DFT results

## trigonal Sc<sub>24</sub>Mg<sub>8</sub>B<sub>32</sub>F<sub>3</sub> [P3m1]
r2SCAN results
crystallographic density D<sub>x</sub>: 3.17 g/cc
energy relative to competing phases: 36 meV/atom
crystal binding energy relative to isolated atoms: 5.52 eV per atom
DOS at E<sub>F</sub>: 0.42 per eV per atom